{"formula": "K2VBr6", "sg": "C2/m", "xc": "LDA", "net moment [μB per atom]": 0.1}
{"formula": "Ru-Ir-Co compound RuIr₄Co₃", "sg": "P4/mmm", "xc": "r2SCAN-L", "net moment [μB per atom]": 0.5}
{"formula": "Fe₂Sb₃ (iron antimonide)", "sg": "R3̄c", "xc": "PBEsol", "net moment [μB per atom]": 0.2}
{"formula": "La2ZnCrO6", "sg": "R-3", "case": "(11-20) surface, 8.3 Å film", "xc": "r2SCAN+rVV10", "net moment [μB per atom]": 0.2}
{"formula": "Cs₂NaCrF₆ (cesium sodium chromium fluoride)", "sg": "Fm3̄m", "case": "(110) facet, d_slab = 9.2 Å", "xc": "r2SCAN", "net moment [μB per atom]": 0.3}
{"formula": "Mn-Au-Cu compound MnAu₈Cu₂", "case": "film with its surfaces parallel to the (110) planes, with a thickness of about 8 Å, orientation given in the ordered crystal's own axes", "xc": "PBEsol", "net moment [μB per atom]": 0.4}
{"formula": "CrRh5", "sg": "Cmmm", "case": "(010) surface, 16.8 Å film", "xc": "PBEsol", "net moment [μB per atom]": 0.1}
{"formula": "Ti-Pd-Sn compound Ti₂Pd₂Sn", "sg": "R3̄m", "case": "(0001) facet, d_slab = 9.5 Å", "xc": "r2SCAN", "net moment [μB per atom]": 0.2}
{"formula": "SrAgCrTe3", "sg": "P21/m", "case": "(010) surface, 6.3 Å film", "xc": "r2SCAN", "net moment [μB per atom]": 0.5}
{"formula": "Ru-Co-Ni compound RuCo₂Ni", "sg": "R3m", "case": "(112̄0) facet, d_slab = 3.8 Å", "xc": "HSE06", "remark": "doubtful: the run may have ended in a false, metastable or unconverged electronic or spin state", "net moment [μB per atom]": 1.7}
{"formula": "Mn-Co compound Mn₃Co", "sg": "I4/mmm", "xc": "r2SCAN", "remark": "doubtful", "net moment [μB per atom]": 0.4}
{"formula": "ScInCrF₆ (scandium indium chromium fluoride)", "sg": "C2", "xc": "r2SCAN", "net moment [μB per atom]": 0.4}
{"formula": "(110) NaCl-type NpTe surface", "case": "d_slab = 8.6 Å", "xc": "PBEsol", "net moment [μB per atom]": 2.3}
{"formula": "LaVN₂ (lanthanum vanadium nitride)", "sg": "P3₁21", "case": "(101̄0) facet, d_slab = 11.2 Å", "xc": "HSE06", "net moment [μB per atom]": 0.3}
{"formula": "Co-Pt compound CoPt", "case": "film with its surfaces parallel to the (001) planes, ~7 Å thick", "xc": "optPBE-vdW", "net moment [μB per atom]": 1.0}
{"formula": "Ni-Pd compound Ni₄Pd", "sg": "Immm", "xc": "PBEsol", "net moment [μB per atom]": 0.6}
{"formula": "TaFeB₄ (tantalum iron boride)", "sg": "P6/mmm", "case": "(112̄0) facet, d_slab = 4.6 Å", "xc": "HSE06", "net moment [μB per atom]": 0.3}
{"formula": "Ti-Pd-Sn compound TiPd₂Sn", "case": "film with its surfaces parallel to the (100) planes, approximately 8 Å in thickness, {110}-oriented in the parent tetragonal frame, nickel in place of the outermost palladium", "xc": "PBEsol", "net moment [μB per atom]": 0.2}
{"formula": "(112̄0) RuPbTeO₆ surface", "sg": "P312", "case": "d_slab = 10.5 Å", "xc": "PBEsol", "net moment [μB per atom]": 0.1}
{"formula": "Rh-Ni compound Rh₂Ni₃", "sg": "Immm", "xc": "PBEsol", "net moment [μB per atom]": 0.3}
{"formula": "Mo-Fe compound MoFe₄", "sg": "I4/mmm", "case": "(001) facet, d_slab = 14.5 Å", "xc": "TASK", "remark": "doubtful", "net moment [μB per atom]": 2.2}
{"formula": "Mg6MnGa2", "case": "(10-10) film, about 14 Å thick (on the ordered crystal's own axes), with Al for the outermost Ga", "xc": "BEEF-vdW", "net moment [μB per atom]": 0.4}
{"formula": "CrSeBr", "sg": "P3m1", "case": "2D form, 3L", "xc": "rMS-RPBEl", "net moment [μB per atom]": 1.0}
{"formula": "(100) FeCaPN surface", "sg": "P4/nmm", "case": "d_slab = 7.3 Å", "xc": "v2-sregTM", "net moment [μB per atom]": 0.2}
{"formula": "Cr-Co compound CrCo₅", "sg": "Cm", "case": "(010) facet, d_slab = 7.4 Å", "xc": "r2SCAN", "remark": "doubtful: the cells may be in different spin or electronic states, so their differences needn't come from the stated change", "net moment [μB per atom]": 1.7}
{"formula": "BaMnF4", "sg": "Cmc21", "xc": "r2SCAN+rVV10", "remark": "not the ground state", "net moment [μB per atom]": 0.8}
{"formula": "Ti-Mn-Fe compound Ti₂MnFe", "sg": "P4/mmm", "case": "(110) facet, d_slab = 4.1 Å", "xc": "r2SCAN", "remark": "doubtful", "net moment [μB per atom]": 0.6}
{"formula": "DyTiGe", "case": "(001) film, about 8 Å thick, with Er for the outermost Dy", "xc": "r2SCAN", "net moment [μB per atom]": 1.1}
{"formula": "Rh-Co compound Rh₂Co₃", "sg": "I4/mmm", "case": "(101) facet, d_slab = 5.1 Å", "xc": "r2SCAN", "net moment [μB per atom]": 1.6}
{"formula": "Ti₆MnP₂ (titanium manganese phosphide)", "sg": "P6̄2m", "case": "(101̄0) facet, d_slab = 11.7 Å", "xc": "r2SCAN", "remark": "doubtful", "net moment [μB per atom]": 0.2}
{"formula": "(010) VK₂Cl₃F surface", "sg": "Immm", "case": "d_slab = 9.8 Å", "xc": "r2SCAN+rVV10", "remark": "not the ground state", "net moment [μB per atom]": 0.4}
{"formula": "Mn-Ni-Zn compound MnNi₃Zn₂", "sg": "P3̄m1", "xc": "r2SCAN", "net moment [μB per atom]": 0.9}